DFT results

HSE06 hybrid DFT gives In3BP4 in R3m an average volume per atom of 22.2 Å^3/atom.